Crystal & Symmetry & System & Theory & Remark & Specific surface energy [J/m^2] \\
\hline
(1 0 1)-oriented RbBa$_2$TiO$_4$F surface & I4/mcm, tetragonal & - & DFT-r2SCAN & - & 0.61 \\
(0 1 1)-oriented Cu$_6$Be$_2$Si$_3$ surface & Ibam, orthorhombic & - & DFT-r2SCAN & perhaps lowered by a distortion & 0.68 \\
TlSn2Br5 & I4/mcm & (211) surface & r2SCAN+rVV10 & - & 0.26 \\
(1 0 2)-oriented MgBeTe$_2$ surface & I-42d, tetragonal & - & r2SCAN+rVV10 & - & 0.48 \\
Y6Sc7Te14 & R-3 & (3-1-24) surface & DFT-r2SCAN & - & 0.42 \\
(0 0 1)-oriented IrPtP$_4$ surface & P2$_1$/c, monoclinic & - & DFT-r2SCAN & - & 1.55 \\
(1 3 -2)-oriented Ca$_5$MnCl$_{12}$ surface & C2/m, monoclinic & - & r2SCAN+U+rVV10 & - & 0.38 \\
(1 1 0)-oriented Ag$_2$In$_2$Te$_3$S surface & C2, monoclinic & - & r2SCAN+rVV10 & - & 0.40 \\
NaLi3Be2F8 & Pmma & (001) surface & DFT-r2SCAN & - & 0.34 \\
(1 2 0)-oriented Be$_3$MoN$_4$ surface & Pmn2$_1$, orthorhombic & - & DFT-r2SCAN & - & 1.08 \\
(0 1 2)-oriented LiNiSi surface & Pnma, orthorhombic & no spin & DFT-r2SCAN & - & 1.12 \\
(0 0 1)-oriented Li$_2$In$_4$AlAs$_3$Se$_4$ surface & I-4m2, tetragonal & - & r2SCAN+rVV10 & - & 0.50 \\